{"formula": "Cl-terminated Si(001)-2×1 (except at the reaction site)", "case": "reaction Si(SiH3)4(g) → Si(SiH3)3* + SiH3* (dissociative adsorption) at the two atoms of one dimer (bare Si and bare Si), 2.36 nm² cell", "xc": "transition-state theory on r2SCAN+rVV10", "remark": "this method missed its lab check on barriers", "log10(k/s⁻¹) from the adsorbed state at 400 °C": 4.9, "log10(k/s⁻¹) from the adsorbed state at 600 °C": 6.9, "log10(k/s⁻¹) from the adsorbed state at 800 °C": 8.1, "log10(k/s⁻¹) from the adsorbed state at 1000 °C": 8.9}
{"formula": "α-cristobalite SiO₂(101) with 4.9 Q3 silanols (single Si-OH) per nm²", "case": "reaction O-SiH(NMe2)2* + H2O + H2O → O-SiH(NMe2)(OH)* + HNMe2 + H2O (co-reactant's ligand exchange; following O-H* + SiH(NMe2)3 → O-SiH(NMe2)2* + HNMe2; the grafted Si is bonded to one O of the surface), 1.63 nm² cell", "xc": "transition-state theory on HSE06-D3(BJ)//r2SCAN+rVV10", "remark": "r2SCAN+rVV10 missed its lab check on barriers; the products lie above the transition state", "log10(k/s⁻¹) from the adsorbed state at 100 °C": -4.1, "log10(k/s⁻¹) from the adsorbed state at 200 °C": -1.0, "log10(k/s⁻¹) from the adsorbed state at 300 °C": 1.0, "log10(k/s⁻¹) from the adsorbed state at 400 °C": 2.4}
{"formula": "bare Mo(110)", "case": "reaction NMe2* + H* → HNMe2 (ligand's removal by adsorbed hydrogen; following HNMe2 → NMe2* + H*), 1.12 nm² cell", "xc": "transition-state theory on r2SCAN+rVV10", "remark": "not checked against measurements; the products lie above the transition state", "log k (base 10, s⁻¹), 100 °C": -9.9, "log k (base 10, s⁻¹), 200 °C": -5.0, "log k (base 10, s⁻¹), 300 °C": -1.7, "log k (base 10, s⁻¹), 400 °C": 0.5}
{"formula": "clean Si(001)-(2×1)", "case": "reaction AsH3(g) → AsH2* + H* (dissociative adsorption) at the two atoms of one dimer (bare Ge and bare Ge), 2.36 nm² cell", "xc": "transition-state theory on r2SCAN+rVV10", "remark": "this method missed its lab check on barriers; the adsorbed state is at another site", "log10(k/s⁻¹) from the adsorbed state at 400 °C": 7.1, "log10(k/s⁻¹) from the adsorbed state at 600 °C": 8.3, "log10(k/s⁻¹) from the adsorbed state at 800 °C": 9.1, "log10(k/s⁻¹) from the adsorbed state at 1000 °C": 9.7}